Computed values

crystal & symmetry & case & functional & result \\
\hline
RhPt$_{9}$Ni$_{2}$ & P4/mmm, #123 & Mn atom occupying a Ni lattice site (MnNi), site fraction 1/8 & r2SCAN meta-GGA & unit cell dimension a 3.877 angstrom; unit cell dimension c 11.64 angstrom; ⟨d⟩ from the doped site to its 12 NNs 2.743 angstrom; relative variation of the volume per atom 0.404 % \\
Hf$_{4}$ZnGeC$_{2}$ & P$\bar{6}$m2, #187 & Ti atom occupying a Hf lattice site (TiHf) (site 2 of 2), site fraction 1/16 & r2SCAN+D3(BJ) & substitution energy E$_{sub}$ 0.09 eV \\
(100) VRh surface & Cmmm, #65 & film thickness 14.4 Å & HSE06 hybrid DFT & work function Φ 4.59 eV \\
LaY2Ir7Cu2 & C2/m & Ca substituting for Y, 1 in 6 & HSE06 hybrid DFT & substitution energy E$_{sub}$ 1.38 eV \\